Simulation summary

Calculations on sinoite (Si2N2O) (-2% uniaxial strain along [100]) with BLYP+D3 yield a mean electron mass of 0.50 electron masses.

With LAK, we obtain for orthorhombic ordered KCl0.75Br0.25 [Pmmm] (+2.4% biaxial strain in the (010) plane) a mean electron mass of 0.39 electron masses.

With r2SCAN, we obtain for Sr2OCl2 [Cmmm] (at 1.5 GPa) a mean electron mass of 0.63 electron masses.

With r2SCAN, we obtain for orthorhombic Pb2GaNbO6 [Amm2] (remark: doubtful) a mean electron mass of 2.66 electron masses.

With PBEsol, we obtain for rock-salt AgCl [Fm-3m] a mean electron mass of 0.25 electron masses. In experiments on it, the electron mass is 0.43 m_e (polaron mass, cyclotron resonance).

Calculations on monoclinic InBAl2As4 [Pm] (-1.6% uniaxial strain along [100]) with rev-vdW-DF2 (remark: doubtful) yield a mean electron mass of 0.25 electron masses.

With PBE+D3(BJ), we obtain for trigonal Al2InGa3As6 [P31m] (+0.8% biaxial strain in the (0001) plane) a mean electron mass of 0.04 electron masses.

With PBEsol, we obtain for monoclinic ordered In0.375Al0.625N [Cm] a mean electron mass of 0.21 electron masses.

With r²SCAN+D3(BJ), we obtain for rhombohedral Mg2AsBr [R3m] a mean electron mass of 0.19 electron masses.

With GFN1-xTB (tight binding), we obtain for AlB5N6 [Amm2] (at 1.5 GPa) a mean electron mass of 0.88 electron masses.

With r2SCAN, we obtain for matlockite-type BaFI (-1.5% uniaxial strain along [110]) a mean electron mass of 0.48 electron masses.

Calculations on trigonal YGa2Al3N6 [P3m1] (+3% biaxial strain in the (11-20) plane, other dimensions held) with PBEsol yield a mean electron mass of 0.20 electron masses.

With WC, we obtain for tetragonal Ba2ZrSnO6 [P4/mmm] a mean electron mass of 0.31 electron masses.

With revTPSS, we obtain for monoclinic Sc4In3YN8 [Pm] (remark: doubtful) a mean electron mass of 0.40 electron masses.

With rev-vdW-DF2, we obtain for WMoO6 [Pm] (+1.2% biaxial strain in the (001) plane) (remark: doubtful) a mean electron mass of 0.89 electron masses.

Calculations on trigonal SbGaN2 [P3m1] with PBE (remark: doubtful: the gap is so narrow that the bands may be inverted) yield a mean electron mass of 0.80 electron masses.